Calculations on orthorhombic Be3SiPS2Cl3 [I212121] with HSE yield a calculated band gap of 3.84 eV.

Calculations on alpha-bismuth(III) telluride with r²SCAN+D4 yield a barrier to sliding of 2.35 meV/Å² and a barrier to sliding, at the harder gap if there are two of 2.35 meV/Å².

Calculations on a (101)-oriented surface of orthorhombic HfNiB [Pnma] (without spin polarization) with r²SCAN yield a work function of 3.33 eV.

Calculations on trigonal SrLa2Al2TiO9 [P3c1] with HSE yield a calculated band gap of 4.74 eV.

With r²SCAN, we obtain for CdZn3O4 [Pmn21] (remark: no self-trapped carrier was found) a hole self-trapping energy of 0.00 eV.

With r²SCAN+rVV10, we obtain for the (001) surface of CsSi3BP4 [P21/m] a semilocal electron affinity of 3.10 eV and a semilocal ionisation energy of 3.26 eV.

With HSE, we obtain for monoclinic NaLiCaZrF8 [C2] a calculated least direct gap of 8.63 eV and an energy above competing phases of 20 meV/atom.

With r²SCAN+rVV10, we obtain for RbTcO4 [Pbcn] a net moment of 0.00 μB per atom.

Calculations on LaCuGe [P63/mmc] with r²SCAN yield a density of 6.91 g/cm³, an energy above competing phases of -58 meV/atom, a cohesive energy of 4.65 eV/atom and a states at Fermi level of 0.19 per eV per atom.

With r²SCAN+rVV10, we obtain for the (110) surface of Cs2UO4 [Pbam] an ionization potential of 3.33 eV.

Calculations on tetragonal La2CdO2Se2 [P42/nmc] with r²SCAN yield a net moment of 0.00 μB per atom.

With the study of doping limits (r²SCAN+rVV10, against HSE06's band edges), we obtain for monoclinic Ga10SbP9 [Cm] a p-type doping limit above the valence-band top of -1.10 eV and a n-type doping limit below the conduction-band bottom of 0.20 eV.